Simulation summary

Within DFT (PBEsol), a (10-10)-oriented surface of rhombohedral Al2NP (R-3m) (slab thickness = 4.5 Å) (remark: doubtful) is found to have a density of states within about 0.2 eV of the Fermi level of 0.202 states/eV per atom.